tetragonal germanium dioxide, fixed VO2 cell
functional: HSEsol
calculated smallest direct gap: 3.538 eV
measured: unstrained GeO2 (rutile, P42/mnm): band gap = 4.6 eV

SnGeSSe3 (P3m1)
functional: PBE+D3(BJ)
remark: doubtful: the gap is so narrow that the bands may be crossed or inverted
calculated smallest direct gap: 0.509 eV